DFT results

Within r2SCAN+rVV10//rev-vdW-DF2, the elementary step MoOCl3* + * → MoOCl2* + Cl* on Mo(321) (remark: this method puts whole depositions too far uphill) is found to have a reaction energy (each species adsorbed separately) of -0.81 eV.

Within optB88-vdW//rev-vdW-DF2, protonation of adsorbed acac by HCOOH* to form Hacac* and HCOO* on Ir(211) (Hacac: acetylacetone (enol), acac: acetylacetonate) (remark: not checked against measurements) is found to have a reaction energy (each species adsorbed separately) of -0.60 eV.

the surface reaction H2O* + I* ⟶ HI* + OH* on the Ru(0001) slab was studied in optB88-vdW//rev-vdW-DF2 (remark: not checked against measurements), where its reaction energy (each species adsorbed separately) equals 1.83 eV.

Within rev-vdW-DF2, the reaction SiF2I* → SiFI* + F* on Si-terminated PtSi(011) (axes b < a < c) (remark: not checked against measurements) is found to have a reaction energy (each species adsorbed separately) of -0.28 eV.

Within rev-vdW-DF2//r2SCAN+rVV10, the etch step HBr(g) → Br (on 1 Zn) + H (on 1 O) (HBr splitting its H-Br bond, starting over Zn and O) on bare (10-10)-oriented wurtzite ZnO surface (lateral cell size: 1.34 nm²) (remark: not checked against measurements) is found to have a reaction energy (from the separated reactants to the product) of -2.06 eV and an energy of the same dissociation (from the separated reactants to its lowest product found, which may be bonded otherwise than in the equation) of -2.21 eV.

the reaction Rh(EtCp)* + O* → Rh(cyclo[C(CHCH3)CHCHCHCH])* + OH* on Rh(111) was studied in r2SCAN+rVV10//rev-vdW-DF2 (remark: this method puts whole depositions too far uphill; the slab's lower magnetic state isn't used), where its reaction energy (each species adsorbed separately) equals -0.18 eV.

Within optB88-vdW//r2SCAN+rVV10, the reaction MoO2Cl2 → MoO2Cl2* (in which the surface's O-Si bond parts) at a full inhibitor layer of (dimethylamino)trimethylsilane (bound by SiMe3(NMe2) → SiC3H9* + C2H6N*; 0.7 per nm²) on dehydrated a-SiO2 (1.4 free OH nm⁻², strained and exposed Si) (1.45 nm² periodic slab model) (remark: not checked against measurements; one patch of a glass that a learned potential made; the slab has a lower form) is found to have a reaction energy (from the separated reactants to the adsorbed products) of -1.58 eV.

Within r2SCAN+rVV10, the reaction Hf(NMe2)4 → Hf(NMe2)3* + NMe2* (dissociative adsorption) on O-precovered W(110) (0.5 ML, 3-fold hollows, 2×1 overlayer) (1.13 nm² simulation cell) (remark: not checked against measurements) is found to have a reaction energy (from the separated reactants to the product) of -3.28 eV and a reaction energy (from the separated reactants to the product, at the best site found) of -3.62 eV.

Within optB88-vdW//rev-vdW-DF2, SiHF2* → SiF2* + H* on the Ni/Si-terminated NiSi(010) surface (lattice parameters b < a < c) (remark: not checked against measurements) is found to have a reaction energy (each species adsorbed separately) of -0.43 eV.

Within r2SCAN+rVV10//rev-vdW-DF2, the reaction Ti(Cp)* → Ti(cyclo[CCHCHCHCH])* + H* on Si-terminated C54-TiSi2(111) (remark: this method puts whole depositions too far uphill) is found to have a reaction energy (each species adsorbed separately) of 0.62 eV.

*CH3CHC → *CH2CHC + *H on Mo3Si(110) (Si-terminated) was studied in optB88-vdW//rev-vdW-DF2 (remark: not checked against measurements), where its reaction energy (each species adsorbed separately) equals 0.38 eV.

The etch step (*Si)SiI3 → *SiI + SiI2(g) (SiI2 leaving) on slab of Si(111) whose top-layer atoms are each capped with one H (lateral cell size: 1.15 nm²) was studied in HSE06-D3(BJ)//r2SCAN+rVV10 with a ωB97M-V cluster correction (remark: r2SCAN+rVV10 missed its lab check on desorption), where its reaction energy (to the separated products) equals 1.59 eV.

Within r2SCAN on r2SCAN+rVV10 geometries, the reaction Si-O + HF → Si-F + H-O of one molecule with one Si-O bond in amorphous Si30B8O72 (borosilicate glass, 4 B : 15 Si) (representative scissile bond of 1.61 Å, attacked Si center 4-fold coordinated by O, departing O 2-fold by Si with a bond angle of 148°) (remark: the same calculation in r2SCAN+rVV10 missed its lab check on reaction energies; the glass is a bond-switching model) is found to have a reaction energy (from the free gas and the empty glass, negative if favourable) of 0.37 eV.

Within r2SCAN+rVV10, the reaction O-H* + CoCp2 → O-Co(C5H5)* + CpH (CoCp2 = bis(cyclopentadienyl)cobalt) on Cu native-oxide surrogate, Cu2O(100) with 5.6 bridging OH per square nanometer (1.43 nm² periodic slab model) (remark: not checked against measurements; its electronic state is in doubt) is found to have a reaction energy (from the separated reactants to the separated products) of 0.34 eV and a desorption energy of the gaseous product of 0.54 eV.

*CH3CH(CH2)CH3 → *CH3C(CH2)CH3 + *H on Al3Ta(110) (Al-terminated) was studied in rev-vdW-DF2 (remark: not checked against measurements), where its reaction energy (each species adsorbed separately) equals 0.73 eV.

the Sc(CH3)Cl2* fragmentation step giving ScCl2* + CH3* on an Al3Sc(111) slab with an Al/Sc mixed termination was studied in r2SCAN+rVV10//rev-vdW-DF2 (remark: this method puts whole depositions too far uphill), where its reaction energy (each species adsorbed separately) equals 0.05 eV.

Within rev-vdW-DF2, the reaction SiH3N(C(CH3)(NCH3))(CH3)* → Me-amd* + SiH3* on Si-terminated CoSi2(111) (Me-amd: N,N'-dimethylacetamidinate) (remark: not checked against measurements) is found to have a reaction energy (each species adsorbed separately) of -1.04 eV.

Within optB88-vdW//r2SCAN+rVV10, the reaction O-H* + Hf(NMe2)4 → O-Hf(NMe2)3* + HNMe2 (Hf(NMe2)4 = tetrakis(dimethylamido)hafnium) at a full inhibitor layer of ethanethiol (bound by EtSH + OH* → C2H5S* + H2O; 3.3 per nm²) on amorphous HfO2 with 6.7 OH per nm² (1.19 nm² cell) (remark: not checked against measurements; one patch of a glass that a learned potential made) is found to have a reaction energy (from the separated reactants to the adsorbed products) of -1.02 eV and a reaction energy (from the separated reactants to the separated products) of -1.15 eV.

Within optB88-vdW//r2SCAN+rVV10, the reaction Mo(PhEt)2 → Mo(PhEt)* + PhEt (Mo(PhEt)2 = bis(ethylbenzene)molybdenum) at a full inhibitor layer of acetic acid (bound by AcOH + NH2* → C2H3O2* + NH3; 4.3 per nm²), less one molecule per cell, on amorphous Si3N4 with surface densities of 4.3 NH2 and 4.3 NH per nm² (1.16 nm² periodic slab model) (remark: not checked against measurements; its edge-sharing tetrahedra may be unusually reactive; one patch of a glass that a learned potential made; other bonds change too; the slab has a lower form) is found to have a reaction energy (from the separated reactants to the separated products) of 0.37 eV.

the reaction CH3C(CH2)N* → CH3CN* + CH2* on Cu(111) was studied in RPBE//rev-vdW-DF2 (remark: not checked against measurements), where its reaction energy (each species adsorbed separately) equals 0.74 eV.